According to WC, the (110) surface of Cs4KAu5 (P4/mmm) (8.8 Å film) has a calculated band gap of 0.7 eV.
According to HISS, a (010) slab of Ag1 S1 Sr1 Te2 Y1 (Cmcm) (21.4-Å-thick slab) has a calculated band gap of 2.0 eV.
According to HSE06, Hf1 N1 Zr2 (C2/m) has a calculated band gap of 0.0 eV.
According to LDA, Cu1 Pt5 (P4/mmm) has a calculated band gap of 0.0 eV.
At the r²SCAN level, Al1 Ni1 W1 (Cmmm) shows a calculated band gap of 0.0 eV.
At the HSE12s level, the (10-10) surface of HfAgZn (P-62m) (20.1 Å film) shows a calculated band gap of 0.0 eV.
According to r²SCAN, a (110) slab of S1 Sc5 Se4 (I4/m) (12.0-Å-thick slab) has a calculated band gap of 0.0 eV.
According to HSE06, the (010) surface of MgHg2SSe2 (Cmc21) (10.9 Å film) has a calculated band gap of 1.8 eV.
According to HSE06, a (112̄0) slab of Ba1 Be1 H1 P1 (P3m1) (6.0-Å-thick slab) has a calculated band gap of 1.8 eV.
At the PBEsol level, Au1 Ge2 La1 Pd1 (P4/nmm) shows a calculated band gap of 0.0 eV.
At the HSE06 level, Pt4Ag5 (I4/mmm) shows a calculated band gap of 0.0 eV.
According to r2SCAN-L, a (001) slab of Nb1 Ni2 Rh1 (Pmmn) (13.8-Å-thick slab) has a calculated band gap of 0.0 eV.
At the HSE06 level, a (112̄0) slab of Ba1 Bi1 Cu1 (P6̄m2) (9.3-Å-thick slab) shows a calculated band gap of 0.8 eV.
At the HSE06 level, a thin film exposing the (101̄0) face of Al1 Mg3 Y3 Zn2 (thickness ≈ 13 Å, indices referred to the ordered cell) shows a calculated band gap of 0.0 eV.
According to HISS, Co1 Ni1 Ru1 (C2/m) has a calculated band gap of 0.0 eV.
According to HSE06, Li1 Na1 O2 Zn1 (P3m1) has a calculated band gap of 3.4 eV.
At the HSE06+D3 level, a sheet of VCdI4 (C2/m) (1 layer) shows a calculated band gap of 2.5 eV.
According to r2SCAN+SOC, Ca1 Ru3 Ta2 (P4/mmm) has a calculated band gap of 0.0 eV.
According to r²SCAN, Ca6 Hf1 S8 (Fm3̄m) has a calculated band gap of 2.7 eV.
According to HSE06, a (100) slab of Nb1 Rh1 (Pmma) (13.6-Å-thick slab) has a calculated band gap of 0.0 eV. When bulk Nb1 Rh1 (L1_0, P4/mmm) is measured, the band gap is 0 eV (a metal, no gap).
According to PBEsol, NiAu2Ga2 (P3m1) has a calculated band gap of 0.0 eV.
According to HSE06, a (001) slab of Au1 Y2 (Pnma) (13.3-Å-thick slab) has a calculated band gap of 0.0 eV.
At the r²SCAN level, Co1 Pt4 Zn1 (P4/mmm) shows a calculated band gap of 0.0 eV.
At the HSE06 level, Ga3 In1 K4 S8 (P1) shows a calculated band gap of 3.6 eV.